DFT results

- am-InGaZnO$_{4}$, Zn atom (bonded to 5 O; 3.78 Å from the defect) at interstitial H (charge -1; as H on metal; nearest metals In at 1.8 Å, In at 2.0 Å, Ga at 3.0 Å, Ga at 3.0 Å and In at 3.1 Å): HSE06 on r2SCAN geometries (remark: such values missed their lab check; a learned potential made the glass; usually not the lowest form at this charge; includes a lasting rearrangement of the glass) ⁶⁷Zn quadrupole coupling C_Q (eQV_zz/h) -21.1 MHz
- In-Zn-O in the amorphous phase (In:Zn at. ratio 1:3), Zn atom (bonded to 4 O; 3.88 Å from the defect) at an O vacancy holding one H (charge -1; as H on metal; the missing O was bonded to 4 Zn; nearest metals Zn at 1.3 Å, Zn at 1.7 Å, Zn at 1.7 Å, Zn at 2.8 Å and In at 3.3 Å): LAK on r2SCAN geometries (remark: such values missed their lab check; a learned potential made the glass; it may ionize in a larger cell; metals trap two of the electrons, and in HSE06 such forms are almost never as stable as charge +1; includes a lasting rearrangement of the glass) ⁶⁷Zn quadrupole coupling C_Q (eQV_zz/h) 19.5 MHz
- amorphous indium gallium zinc oxide with an atomic ratio of In:Ga:Zn = 1:3:6, Zn atom (bonded to 3 O at 1.83 to 1.90 Å), quenched, defect-free, sample ID 3: r2SCAN with semicore states (remark: such values missed their lab check; a learned potential made the glass) ⁶⁷Zn quadrupole coupling C_Q (eQV_zz/h) 58.1 MHz